Calculated properties

According to HSE06 (relaxed in HSE06), nitrogen incorporated in place of oxygen in an amorphous InGaZnO4 network quenched at 270 kelvin per picosecond (first shell of the O site before the defect is introduced: Ga at 1.89 Å, Zn at 2.04, 2.04 and 2.10 Å) (remark: a learned potential made the glass; not checked against measurements, and a related check on crystals missed; one site in one model; may include the glass's own relaxation) has an E_CBM - E(0/+1) of 0.48 eV, an E_CBM - E(-1/0) of 0.92 eV, an E(-1/+1) - E_VBM of 1.75 eV, an E(0/+1) - E_VBM of 1.97 eV and an E(-1/0) - E_VBM of 1.53 eV.